optB88-vdW//rev-vdW-DF2 predicts that the reaction CoCl2* + Si* → CoCl* + SiCl* on Co/Si-terminated CoSi(100) precovered with 13.7 Si per nm² (supercell area of 1.17 nm²) (remark: the same calculation in rev-vdW-DF2 missed its lab check on clean surfaces' barriers; it may split as it lands; the surface itself rearranges; the barrier may be too high, as the path starts above the reactants' lowest state; a lower path, on which other bonds change too, may exist; the path may rise further; the barrier may be too low, as DFT didn't follow the whole path; only an estimate, as no saddle converged) has an activation barrier from the separately adsorbed reactants of 1.15 eV.
optB88-vdW//rev-vdW-DF2 predicts that Rh(MeCp)(chd) adsorbed on Rh(111) precovered with 5.7 NH per nm² (1.57 nm² cell, chd: 1,3-cyclohexadiene) (remark: the same calculation in rev-vdW-DF2 missed its lab check on clean surfaces; it binds differently on the clean surface) has a change in adsorption energy from the clean surface (positive if weaker) of 0.33 eV.
rev-vdW-DF2//r2SCAN+rVV10 gives the ligand transfer F* + AlCl(CH3)2 → Cl* + AlF(CH3)2, which hands Cl to a top Mg atom (originally bonded to 5 F) on MgF2(110) (1.58 nm² supercell) (remark: r2SCAN+rVV10 missed its lab check on barriers; no saddle was found; the ligand ends on another atom) an activation barrier (from the adsorbed state) of 1.86 eV.
LAK ΔSCF on r2SCAN geometries gives an In atom (with a share of the trapped electrons; neighbours O at 2.11, 2.18 and 2.20 Å; nearest metal Zn at 2.90 Å; 1.57 Å from the defect) at an O vacancy (charge 0; the missing O was bonded to 2 In and 2 Zn; nearest metals In at 1.6 Å, Zn at 1.9 Å, In at 2.2 Å, Zn at 2.7 Å and In at 3.8 Å) in a-InZnO (In:Zn = 5:1) (remark: not checked against measurements; a learned potential made the glass; it may ionize in a larger cell) a core-level In 3d binding-energy shift (relative to its element's mean in the defect-free film) of -0.19 eV.
optB88-vdW//rev-vdW-DF2 gives the elementary step Al(CH2CHCH2)I* + * → Al(CH2CHCH2)* + I* on Ni2Al3(10-11) with Al termination (remark: the same calculation in rev-vdW-DF2 missed its lab check) an activation barrier from the adsorbed reactant of 0.15 eV.
HSE06//r2SCAN+rVV10 gives the reconstructed fluorinated monoclinic HfO2(-111) surface bearing F, after adsorption of 6.1 HF/nm² (1.31 nm² supercell) (remark: a rebuilt layer, which a real surface needn't reach) a highest occupied level of the slab's upper half (relative to vacuum) of -9.45 eV and a lowest unoccupied level of the slab's upper half (relative to vacuum) of -2.60 eV.
harmonic transition-state theory on rev-vdW-DF2 predicts that HI* → H* + I* on CH2CHCH2-precovered Ir(111) (2.9 CH2CHCH2/nm²) (supercell area of 1.03 nm²) (remark: this method missed its lab check on clean surfaces' barriers; an adsorbed state may be short-lived; no saddle, as the path falls straight to the products) has a log10 of the forward rate constant in s⁻¹ (200 °C) of 13.0, a log10 of the forward rate constant in s⁻¹ (300 °C) of 13.1 and a log10 of the forward rate constant in s⁻¹ (400 °C) of 13.1.
rev-vdW-DF2 gives SiF3CH3 adsorbed on Co/Si-terminated CoSi2(110) a C-H bond length within the adsorbate of 1.10 Å, a C-Si bond length within the adsorbate of 1.83 Å and a longest Si-F bond length within the adsorbate of 1.60 Å.
DD-PBE0 on HSE06 geometries gives the complex formed by Cu at an interstitial site and Ge substituting for Si in alpha-quartz silicon(IV) oxide (space group P3221) (charge 0, spin 1/2, about C1 symmetry, nucleus: Cu with 2 O at 1.93 to 1.98 Å and 1 Ge at 2.33 Å, part of the defect and with the most spin) (remark: not checked against measurements; this charge is never the stable one) a quadrupole coupling eQVzz/h of ⁶³Cu of 41.8 MHz.
TASK predicts that a Ge vacancy near the interface of SiO2 on relaxed Si0.25Ge0.75(001) (9.0 Å into the Si0.25Ge0.75 from interface 2, at a site bonded to 3 Ge + 1 Si) (remark: one site in one model; one charge is only metastable; not converged with the cell's size; the same calculation in HSE06 missed its lab check) has a transition level above valence band of Si0.25Ge0.75 (-2/-3) of 0.83 eV and a transition level above valence band of Si0.25Ge0.75 (-3/-4) of 1.26 eV.
optB88-vdW//rev-vdW-DF2 predicts that the Ta(CH3)3Cl2* → Ta(CH3)3Cl* + Cl* step on Si-terminated TaSi2(10-12) at a CH3 precoverage of 6.5 nm⁻² (supercell area of 1.53 nm²) (remark: the same calculation in rev-vdW-DF2 missed its lab check on clean surfaces' barriers; the saddle has no imaginary mode on a rigid slab; the surface itself rearranges; the layer rearranges into a higher form than its reference, and a lower one may exist; it binds differently on the clean surface) has an energy of the transition state less that on the clean surface, both relative to the gas of 2.15 eV.
RPBE on r2SCAN geometries gives Mg migration by the vacancy mechanism in ZrN (space group Fm-3m) (on Zr's site, paired with a vacancy of Zr) (remark: not checked against measurements; activation energies built on it missed their lab check) a migration barrier (in all three dimensions) of 3.85 eV and a top of the highest hop in which the guest moves (above the lowest guest-vacancy pair) of 2.11 eV.
HSE06-D3(BJ)//r2SCAN+rVV10 gives the etch step *ZrF2 + HCl(g) → *ZrF2-Cl + H (on 1 O) (HCl splitting its H-Cl bond) on fluorinated monoclinic ZrO2(001), with 7.5 bridging F per nm² (cell area 1.07 nm²) a theoretical gap of the thin slab with its surface states (before the step) of 5.55 eV, a highest occupied level of the slab (before the step, relative to vacuum) of -8.92 eV, a lowest unoccupied level of the slab (before the step, relative to vacuum) of -3.36 eV and a theoretical gap of the thin slab with its surface states (with the products adsorbed) of 4.82 eV.
r2SCAN+rVV10 gives S-adsorbed Ag(111) (θ = 6.9 S/nm², initially adsorbate-free surface) (0.86 nm² supercell) (remark: a rebuilt layer, which a real surface needn't reach; this method missed its lab check on level shifts) a work function of 4.96 eV and a change in work function from the unmodified surface of 0.45 eV.
rev-vdW-DF2 gives the band of the symmetric C-H stretch of CH3 bonded to Al (one mode per cell) at the reacting site after the step AlMe2(OiPr) → AlMe(OiPr)* + Me* on clean Ru(0001) surface (1.0 nm² surface cell) (remark: the product may have lower forms) a mean length of the stretching bonds of 1.104 Å.
PBEsol ΔSCF on HSE06 geometries gives an In atom (bonded to 5 O at 2.20 to 2.46 Å and 1 Al at 2.89 Å; 1.8 Å from the defect's centre; 1.0 Å into the amorphous In3GaZn2O8 from the interface) at an O vacancy (charge 0; 0.6 Å into the amorphous In3GaZn2O8 from the interface) in a stack of a-Al2O3 on a-In3GaZn2O8 (remark: atoms' shifts narrowly missed their lab check; one small model of the interface) a core-level In 3d binding-energy shift (relative to the same atom without the defect) of -0.43 eV, an initial-state part of the In 3d shift (relative to the same atom without the defect) of 0.06 eV and a final-state (screening) part of the In 3d shift (relative to the same atom without the defect) of -0.49 eV.
HISS gives an interstitial O2 molecule in amorphous In-Ga-Zn oxide (In:Ga:Zn = 2:1:3) (at a site beside a void where it rests at charge 0 as a triplet O2 molecule, with O bonded to Zn at 2.36 Å, Zn at 2.43 Å, and O bonded to Zn at 2.20 Å) (remark: a learned potential made the glass; not checked against measurements, and a related check on crystals missed; one site in one model; includes a lasting rearrangement of the glass) a transition level below conduction band (-1/-2) of 1.57 eV.
rev-vdW-DF2 gives AlH(CH3)2* → AlH(CH3)* + CH3* on Cl-precovered (7.8 nm⁻²) Al/Ir-terminated IrAl(110) (supercell area of 1.02 nm²) (remark: this method missed its lab check on clean surfaces' barriers; the saddle has no imaginary mode on a rigid slab; the surface itself rearranges; the layer rearranges into a higher form than its reference, and a lower one may exist; the barrier may be too low, as DFT didn't follow the whole path; any barrier to entering the layer is left out) an energy of the transition state relative to the gas-phase reactant of -0.99 eV.
BEEF-vdW on rescaled rev-vdW-DF2 geometries gives Rh occupying a single Al vacancy 2.7 Å below the γ-TiAl(110) surface with Al termination (indexing convention: 4 atoms per unit cell) (remark: the same calculation in rev-vdW-DF2 missed its lab check on pure metals) a substitution energy (Rh taken from solid Rh, Al returned to solid Al) of -0.62 eV and a segregation energy (from the like site 5.5 Å deep, negative if this site is favored) of -0.07 eV.
PBEsol gives the band of the O-H stretch of hydrogen-bonded OH bonded to Ga and In (one mode per cell) at the reacting site before the step O-H* + MoO2Cl2 → O-MoO2Cl* + HCl on amorphous InGaZnO4 with 6.9 OH per nm² (1.2 nm² cell) (remark: not checked against measurements; one small patch, and a learned potential made the glass; rough, from few k-points) an infrared intensity (per cell, summed over both in-plane directions) of 2200 km/mol.
r2SCAN+rVV10 gives the etch step (*N)2(*NH)Si(NH2) + HF(g) + HF(g) → (*N)(*NH)SiF(NH2) + *NH + HF(g) (HF breaking the Si-N back bond (to *N), with a second HF as the proton's relay) on β-Si3N4 (0001) slab with 6.0 surface NH2 and 6.0 surface NH per square nanometer (1.50 nm² supercell) (remark: not checked against measurements; a proton is already shared or passed in the adsorbed state) a co-adsorption energy of both molecules before reaction (negative if bound) of -1.64 eV.
r2SCAN+rVV10 predicts that wurtzite Zn0.67Mg0.33O with Sc on 8.33% of the cation sites and compensating vacancies on 4.17% of the cation sites (stress-free, one quasi-random Zn26Mg16Sc4O48 cell, single domain) (remark: not checked against measurements; functionals disagree widely) has a piezoelectric constant e33 of 2.55 C/m².
r2SCAN + T-matrix gives Nb on C's site in 3C-SiC (space group F-43m) (charge +1, Nb relaxed off the site) (remark: not checked against measurements; the defect's scattering is probably a little low; a charged defect's resonance can depend on the cell's size) a lowest resonant phonon-scattering frequency (sharp or broad, from the scattering phase shifts) of 4.1 THz.
RPBE on rescaled r2SCAN geometries gives a free-standing 0.21 nm thick (100) film of Mo2N (space group I41/amd) (1 atomic layer, 300 K, current along [010]) (remark: not checked against measurements) a ballistic conductance per width (Fermi level shifted by -0.2 eV) of 3.16 G₀/nm, a ballistic conductance per width (Fermi level shifted by -0.1 eV) of 3.77 G₀/nm, a ballistic conductance per width (Fermi level shifted by +0.1 eV) of 2.76 G₀/nm and a ballistic conductance per width (Fermi level shifted by +0.2 eV) of 2.10 G₀/nm.